AlGaAs2(112) [zincblende (110)]/MgAl2O4(110); r2SCAN+rVV10; ideal work of separation 1.40 J m-2; shortest distance across the interface 1.80 Å; interfacial dipole 1.39 eV